Calculated properties

| compound | symmetry | case | theory | remark | result |
|---|---|---|---|---|---|
| Al | No. 225 | B interstitial at the (111) intrinsic stacking fault | r²SCAN (VASP) | not checked against measurements | ΔE_seg, most favourable site in the fault, negative values favouring segregation -0.475 eV |
| In(CH₂)(CH₃)₂ + H₂O abstraction channel of the gas-phase In(CH₃)₃ + OH reaction | - | - | transition-state theory with Eckart tunneling on CCSD(T)//ωB97X-D3(BJ) | this method's rates of abstraction were about tenfold off measurements; in ωB97M-V at 300 °C it's limited by collisions, so only an upper bound; overstated, as the saddle lies below the reactants; its basis overbinds saddles with such heavy atoms, so the barrier is probably too low | log10 of the bimolecular rate constant in cm³/(molecule·s) at 100 °C (high-pressure limit) -9.2; log10 of the bimolecular rate constant in cm³/(molecule·s) at 200 °C (high-pressure limit) -9.2; log10 of the bimolecular rate constant in cm³/(molecule·s) at 300 °C (high-pressure limit) -9.2; log10 of the bimolecular rate constant in cm³/(molecule·s) at 400 °C (high-pressure limit) -9.2 |
| unmodified iridium (111) | - | ordered monolayer of the carboxylic acid C19H38O2 (R-COOH → RCOO* + ½ H2, R = octadecyl), 1-molecule cell, 5.24 molecules/nm² | r²SCAN+rVV10 on rev-vdW-DF2 geometries | not checked against measurements; a thicker slab probably binds a little more strongly | average reaction energy per adsorbate (uncoated surface and gas as reference, negative = favourable) -2.18 eV |
| *CH₃N(CH₃)CCH₂ → *CH₃N(CH₃)CCH + *H on the Al/Ni-terminated NiAl(110) facet | - | - | rev-vdW-DF2 | - | dTS(C-H), breaking bond 1.64 angstrom; magnitude of the imaginary vibrational wavenumber at the saddle point, slab kept rigid 755 cm^-1; net charge on the adsorbate at the saddle point (Bader partitioning) -1.14 e; zero-point vibrational energy correction to the forward reaction barrier -0.18 eV |
| amorphous Ga-Zn oxide (Ga:Zn = 1:1) | - | O atom (of a hydroxyl; neighbours Zn at 1.95 Å (which has 3 O), Zn at 1.98 Å (4 O), Zn at 2.26 Å (5 O); H at 0.975 Å; 0.98 Å from the defect) at an O vacancy holding two H (charge +2; as one H on metal and a hydroxyl; the missing O was bonded to 2 Ga and 1 Zn; nearest metals Ga at 1.7 Å, Ga at 2.1 Å, Zn at 2.2 Å, Zn at 3.3 Å and Zn at 3.5 Å) | r2SCAN meta-GGA | such values missed their lab check; a learned potential made the glass | nuclear quadrupole coupling constant C_Q of ¹⁷O -5.89 MHz; η (EFG) 0.72 |
| hydroxylated (111) facet of bixbyite-structured In₂O₃ with 3.4 bridged OH groups/nm² | - | band of the O-H stretch of weakly hydrogen-bonded OH bonded to three In (the lower in wavenumber of 2 such; one mode per cell) at the reacting site after the step O-H* + HfCl4 → O-HfCl3* + HCl, in-plane cell area of 1.8 nm² | rev-vdW-DF2 | the product may have lower forms | ⟨d⟩ of the stretching bonds 0.988 angstrom |
| reaction Al(C2H5)2(EtCp)* → Al(C2H5)(EtCp)* + C2H5* on Al-terminated RuAl(100) | - | - | harmonic transition-state theory on rev-vdW-DF2 | this method missed its lab check on barriers | log10(kf/s⁻¹) at 200 °C 5.3; log10(kf/s⁻¹) at 300 °C 6.8; log10(kf/s⁻¹) at 400 °C 7.8; log10 of the reverse reaction rate per site in s⁻¹ at unit coverages and 300 °C 6.4; base-10 logarithm of the reactive sticking coefficient at 300 °C 0.0 |
| dissociative ionization of gas-phase SiHF₂ by electron impact to give SiHF⁺ + F + 2e⁻ | - | - | ωB97M-V//ωB97X-D3(BJ) | not checked against measurements | thermodynamic threshold energy at 0 K 14.49 eV |
| beta-Si₃N₄ | No. 176 | nearest-neighbor Si_{N}–Si_{N} pair, charge 0, on the N site with 3 Si at 1.73 Å, atom: Si with 4 Si at 2.17 to 2.25 Å, part of the defect | r²SCAN ΔSCF | such values missed their lab check; the frozen core may make Si's shifts 10 to 20% too large | Si 2p BE shift vs. pristine crystal -4.34 eV; initial-state term of ΔEB(Si 2p) (defective minus perfect crystal) -3.54 eV; screening contribution to the Si 2p binding-energy shift with respect to the pristine crystal -0.80 eV |
| gas-phase dissociation MoCl3(NEt2)⁻ → MoCl2(NEt2) + Cl⁻ | - | - | ωB97M-V//ωB97X-D3(BJ) | not checked against measurements | D(0 K) 2.02 eV |
| electron-attachment-induced cleavage of vapor-phase GaF₂Cl into neutral GaF₂ and the atomic chlorine anion | - | - | ωB97M-V//ωB97X-D3(BJ) | not checked against measurements | thermodynamic threshold energy at 0 K 0.51 eV |
| Ru | No. 194 | (0001) I1 intrinsic stacking fault, stretched by 3% perpendicular to the plane, with the work term for that constant stress included | r2SCAN meta-GGA | rough | normal displacement across the fault (positive for expansion) 0.04 angstrom |
| c-BAs | - | Ru_{B} defect, best-case growth conditions for incorporation, μ_Ru = -1.35 eV and μ_B = -0.24 eV with the elemental standard states as zero | r²SCAN with HSE06 band edges | not checked against measurements | formation energy at the VBM for charge state +1 2.95 eV; formation energy at the VBM for charge state 0 3.95 eV; formation energy at the VBM for charge state -1 5.51 eV; formation energy at the VBM for charge state -2 8.05 eV; formation energy (EF = Eg/2) 3.86 eV |
| charge-compensated La/Ga co-doped polar orthorhombic Hf₀.₅Zr₀.₅O₂ (Pca2_1) with La on 6.25% and Ga on 6.25% of cation sites and vacancies on 3.12% of O sites | - | zero external stress, one Hf₁₄Zr₁₄La₂Ga₂O₆₂ SQS supercell, one domain, index 1 for the long axis and 3 for the polar axis, pointing along P relative to fluorite | r²SCAN+rVV10 | not checked against measurements | elastic stiffness coefficient c44 (Voigt notation) 81 GPa; elastic stiffness coefficient c55 (Voigt notation) 74 GPa; elastic stiffness coefficient c66 (Voigt notation) 102 GPa |
| Al₃Ta | No. 139 | (110) slab, outer planes as cut: Al2/AlTa/Al2/AlTa at depths of 0.0/1.4/2.7/4.1 Å, axes: 3.8 × 3.8 × 8.6 Å | rev-vdW-DF2 | not checked against measurements | surface formation energy (at mid-range chemical potentials) 1.4 J m⁻²; surface formation energy (Al-poor limit) 1.5 J m⁻²; surface formation energy (Al-rich limit) 1.2 J m⁻² |
| C at the coincidence interface of Al(111) with Al2-terminated α-Al2O3(0001) | - | solute coverage 1 atom per 0.83 nm², 3:1 coincidence cell, 30° rotation, Al₂O₃ strained 2.8% and 2.8% | r2SCAN meta-GGA | not checked against measurements; an idealized interface, with no sites tried inside the Al2O3; the interface's composition is only metastable; a lower, rearranged form isn't counted; the fracture surfaces are metastable; the conductor would break within itself first; the functionals rank two forms differently | free-surface segregation energy (interstitial, bulk Al reference, solute on the Al₂O₃ fracture face, negative = binding) -0.73 eV |
| Pd (111) surface, no adsorbates | - | etch step CCl4(g) → CCl3 (on 2 Pd) + Cl (on 3 Pd), where the CCl3 is held only through its Cl, with no bond from its C to the surface (CCl4 breaking its C-Cl bond), surface area of 1.05 nm² per cell | r²SCAN+rVV10 | not checked against measurements; r2SCAN+rVV10's magnetism here may be an artefact | ΔE_ads before reaction (negative if bound) -1.03 eV |
| gas-phase dissociative ionization e⁻ + Hf(MeCp)2 → Hf(MeCp) + MeCp⁺ + 2 e⁻ | - | - | B2GP-PLYP-D3(BJ)//ωB97X-D3(BJ) | not checked against measurements; a ground state's spin is unsure; spin-contaminated | thermodynamic threshold energy at 0 K 12.61 eV |
| gas-phase oxidative addition WCp2 + CH3OH → WH(CH3O)Cp2 | - | - | ωB97X-D3(BJ) | - | oxygen–hydrogen distance across the broken bond in the product 2.48 angstrom; residual O···H Mayer bond order in the product after cleavage of that bond 0.00; d(W–O) of the new bond in the product 2.03 angstrom; Mayer bond order of the product's new tungsten–oxygen bond 0.84; d(W–H) of the new bond in the product 1.69 angstrom; Mayer bond order of the product's new tungsten–hydrogen bond 0.90 |
| one niobium atom on an unsupported 1T-phase HfSe₂ monolayer with one selenium vacancy on the upper side | - | - | r²SCAN+rVV10 | not checked against measurements; may not be converged | penetration barrier from above, relative to the landing site 2.06 eV; through-layer migration barrier for an atom landing on the lower face, relative to its landing site 2.31 eV |
| alpha-Al2O3 | R-3c | C on O's site next to C on O's site, charge +2, atom: C with 1 C at 1.25 Å and 2 Al at 2.06 to 2.19 Å, part of the defect | HSE06 ΔSCF on r²SCAN geometries | such values missed their lab check | ΔEB(C 1s) relative to C_Al (q = +1) -5.76 eV |
| reaction Ti(CH2)* → Ti* + CH2* on Si-terminated C54-TiSi2(111) | - | - | harmonic transition-state theory on RPBE//rev-vdW-DF2 | the saddle has no imaginary mode on a rigid slab | log10(kf/s⁻¹) at 200 °C 4.0; log10(kf/s⁻¹) at 300 °C 5.5; log10(kf/s⁻¹) at 400 °C 6.6; log10 of the reverse reaction rate per site in s⁻¹ at unit coverages and 300 °C 8.0 |
| Pd₅ZnP | No. 123 | - | r²SCAN + SOC | not checked against measurements | ρ₀λ product along a (constant mean free path approximation) 17.6 ×10⁻¹⁶ Ω m²; product of bulk resistivity and electron mean free path for current along c, with constant mean free path 12.2 ×10⁻¹⁶ Ω m²; orientation-averaged ρ₀λ figure of merit in the constant-mean-free-path approximation 15.3 ×10⁻¹⁶ Ω m² |
| h-BN | P63/mmc | interstitial H | DD-RSH-CAM | this method missed its lab check | most positive stable charge 1 e; lowest thermodynamically stable charge state -1 e |
| GaN (P63mc) with Si on 6.25% of the N sites (2.7×10²¹ cm⁻³) | - | periodic array of neutral dopants, at the undoped r2SCAN lattice, no spin-orbit coupling | HSE06 on r²SCAN geometries | not checked against measurements; the valence band edge is ill-defined | energy shift on doping of the lowest component of the split valence band maximum in the majority-spin channel -0.164 eV; spectral weight of the lowest component of the split valence band maximum in the majority-spin channel 65 %; doping-induced valence-band-edge shift ΔEv for the second-lowest split component (majority spin) 1.880 eV; majority-spin spectral weight of the second-lowest level of the split valence band edge 20 % |
| reaction RhCp(CO)2* → RhCp(CO)* + CO* on Rh(111) precovered with 12.7 H per nm² | - | in-plane cell area 1.57 nm² | harmonic transition-state theory on RPBE//rev-vdW-DF2 | may be too fast, as any rise to the separated fragments isn't counted | log10(kf/s⁻¹) at 200 °C 11.1; log10(kf/s⁻¹) at 300 °C 11.5; log10(kf/s⁻¹) at 400 °C 11.7; log10 γ (reaction probability per gas-phase collision with the surface, no blocking by the layer, 300 °C) -1.3 |
| 2H-MoS₂ | - | Hᵢ defect, 2H phase, experimental lattice parameters, -1 charge state, Cs symmetry | RPBE | - | bond length r(H–S) in the defect centre 1.459 angstrom |
| LiPd₂Sn | No. 225 | - | r2SCAN meta-GGA | not checked against measurements; the lattice has imaginary phonons at 295 K in one or more functionals | Sn p contribution to the projected density of states at the Fermi level 36 % |
| breaking of the silicon-silicon bond in SiH₂(SiH₃)-SiH₃ (a molecular model of silicon) by HF under aqueous conditions | - | explicit solvation by 3 extra waters, 1 molar etchant, direct channel, not via an adduct | ωB97M-V/SMD//B3LYP-D4 | this method missed its lab check | reactant complex (RC) electronic energy relative to infinitely separated reactants -17.4 kJ mol⁻¹; electronic energy of the transition state relative to the separated reactants (Si-F forms, Si-Si breaks and 3 H transfers) 68.3 kJ/mol; Eel(product complex) − Eel(separated reactants) -95.0 kJ mol⁻¹ |
| reaction SiN(CH₃)₂(a) → N(CH₃)₂(a) + Si(a) on Mo₃Si(110) (Si termination) | - | - | harmonic transition-state theory on RPBE//rev-vdW-DF2 | - | log10(kf/s⁻¹) at 200 °C 12.3; log10(kf/s⁻¹) at 300 °C 12.5; log10(kf/s⁻¹) at 400 °C 12.7; log10 of the reverse reaction rate per site in s⁻¹ at unit coverages and 300 °C 12.1 |
| amorphous phase of InGaZnO₄ (270 K/ps quench) | - | Ga atom (bonded to 4 O; 3.12 Å from the defect) at an O vacancy holding two H (charge 0; as two H on metals; the missing O was bonded to 2 In and 2 Zn; nearest metals Zn at 1.8 Å, Zn at 2.0 Å, In at 2.2 Å, Ga at 3.4 Å and Ga at 3.5 Å) | r2SCAN meta-GGA | not checked against measurements; a learned potential made the glass; includes a lasting rearrangement of the glass; with the core hole its sign may differ | initial-state gallium 1s core-electron binding energy minus its mean value in the film without defects 0.32 eV; initial-state ΔBE(Ga 1s) vs. the same atom without the defect 0.05 eV |
| MoSi₂ | No. 139 | randomly distributed H interstitials, 5.8 defects per 100 lattice sites | r²SCAN on PBEsol geometries | - | N(EF) 0.19 states/(eV atom) |